B substituting for C in LiCoC4O4 (P-43m) (25% B) was studied in TASK, where its total spin moment per cell equals 1.001 μ_B and its maximum local spin moment equals 0.640 μ_B.
Within LAK, substitutional Pt on the Rh site (Pt_{Rh}) in rhombohedral KRhO2 (R-3m) (substitution level 1/7) is found to have a total spin moment per cell of 1 μ_B and a maximum local spin moment of 0.634 μ_B.
Within PBEsol, substitutional Ba on the Rb site (Ba_{Rb}) (site 1 of 2) in hexagonal Rb2GeF6 (P63mc) (substitution level 1/8) (remark: doubtful: the cell isn't fully relaxed) is found to have a total spin moment per cell of 0.440 μ_B and a maximum local spin moment of 0.119 μ_B.
Substitutional As on the Se site (As_{Se}) (site 2 of 2) in tetragonal LaCu2BiO2Se2 (P4mm) (substitution level 1/8) was studied in r2SCAN+rVV10 (remark: doubtful), where its total spin moment per cell equals 0.333 μ_B and its maximum local spin moment equals 0.040 μ_B.
Substitutional Hg on the Ga site (Hg_{Ga}) (next to 1 As and 3 P) in hexagonal Ga3P2As (P63mc) (substitution level 1/24) was studied in PBEsol+D3 (remark: doubtful: the moment doesn't fit the electron count, so bands are partly filled on this k-mesh), where its total spin moment per cell equals 0.555 μ_B and its maximum local spin moment equals 0.089 μ_B.
Substitutional As on the S site (As_{S}) in orthorhombic CsAuS (Cmcm) (substitution level 1/8) was studied in TASK, where its total spin moment per cell equals 0.998 μ_B and its maximum local spin moment equals 0.354 μ_B.
Re substituting for Sb in rhombohedral Sb2Te3 (R-3m) (1 in 14) was studied in rVV10, where its total spin moment per cell equals 1.926 μ_B and its maximum local spin moment equals 1.080 μ_B.
Substitutional Ag on the Hg site (Ag_{Hg}) (next to 4 S) in trigonal HgZn3S3Se (P3m1) (dopant: Ag, 12.5%) was studied in PBEsol (remark: doubtful: the moment doesn't fit the electron count, so bands are partly filled on this k-mesh), where its total spin moment per cell equals 0.555 μ_B and its maximum local spin moment equals 0.077 μ_B.
C substituting for B in CuBS2 (I-42d) (1 in 10) was studied in HLE17, where its total spin moment per cell equals 0.994 μ_B and its maximum local spin moment equals 0.190 μ_B.
Substitutional Hf on the Nb site (Hf_{Nb}) (site 2 of 5) in monoclinic Nb5CrCN5 (Pm) (substitution level 1/10) was studied in PBEsol (remark: not the ground state; doubtful), where its total spin moment per cell equals 5.307 μ_B.
A neutral vacant Ni site (Va_{Ni}) (next to 6 Cu and 6 Ni) in orthorhombic Ni3AgCu4 (Pmm2) (calculated in a cell of 32 atoms) was studied in r2SCAN (remark: doubtful), where its total spin moment per cell equals 3.922 μ_B.
A neutral vacant S site (Va_{S}) (site 3 of 6) in trigonal HfZrPtS6 (P3m1) (calculated in a cell of 36 atoms) was studied in rVV10 (remark: doubtful: the cell isn't fully relaxed), where its total spin moment per cell equals 1.139 μ_B and its maximum local spin moment equals 0.121 μ_B.
C substituting for P (4-fold site) in RbZn4P3 (R-3m) (1 in 12) was studied in DD-r2SCANH (remark: doubtful), where its total spin moment per cell equals 0.000 μ_B and its maximum local spin moment equals 0.000 μ_B.
Within SCAN, neutral interstitial Li (Li_{i}) in trigonal AgTlSnF6 (P312) (calculated in a cell of 27 atoms) is found to have a total spin moment per cell of 1 μ_B and a maximum local spin moment of 0.190 μ_B.
Within WC, substitutional S on the N site (S_{N}) (3-fold site) in orthorhombic SrN6 (Fddd) (substitution level 1/36) is found to have a total spin moment per cell of 1 μ_B and a maximum local spin moment of 0.145 μ_B.
Within r2SCAN+D3(BJ), a neutral H vacancy in CsAsH (C2/m) (54-atom cell) is found to have a total spin moment per cell of 0.987 μ_B and a maximum local spin moment of 0.226 μ_B.
Se substituting for Cl in Cs2AgInCl6 (I4/mmm) (1 in 18) was studied in r2SCAN, where its total spin moment per cell equals 1 μ_B and its maximum local spin moment equals 0.587 μ_B.
Within vdW-DF-C09, a neutral Cr-on-Sc antisite in ScZnCrO4 (Imma) (28-atom cell) is found to have a total spin moment per cell of 3 μ_B and a maximum local spin moment of 2.742 μ_B.
Na3Sr3La3O2F16 (P1) (far pair) was studied in r2SCAN, where its total spin moment per cell equals 2 μ_B and its maximum local spin moment equals 0.902 μ_B.
Within r2SCAN, substitutional Se on the Cl site (Se_{Cl}) (3-fold site) in rhombohedral Na2Mn3Cl8 (R-3m) (substitution level 1/16) is found to have a total spin moment per cell of 29 μ_B and a maximum local spin moment of 4.535 μ_B.
Substitutional Co on the Zr site (Co_{Zr}) in K2NiF4-type Ba2ZrO4 (substitution level 1/5) was studied in r2SCAN+rVV10, where its total spin moment per cell equals 5 μ_B and its maximum local spin moment equals 3.270 μ_B.
Within r2SCAN+D3(BJ), neutral interstitial Li (Li_{i}) in triclinic NaAgCl6 (P-1) (calculated in a cell of 32 atoms) is found to have a total spin moment per cell of 1 μ_B and a maximum local spin moment of 0.256 μ_B.
Within r2SCAN+rVV10, neutral Te on the Cr site (Te_{Cr}) in rhombohedral CsCrTe2 (R-3m) (calculated in a cell of 28 atoms) is found to have a total spin moment per cell of 19 μ_B and a maximum local spin moment of 3.425 μ_B.
A neutral Hf self-interstitial (Hf_{i}) in orthorhombic MgHfNi2Bi2 (Fdd2) (calculated in a cell of 24 atoms) was studied in r2SCAN+rVV10 (remark: doubtful: the moment doesn't fit the electron count, so bands are partly filled on this k-mesh), where its total spin moment per cell equals 1.857 μ_B and its maximum local spin moment equals 0.549 μ_B.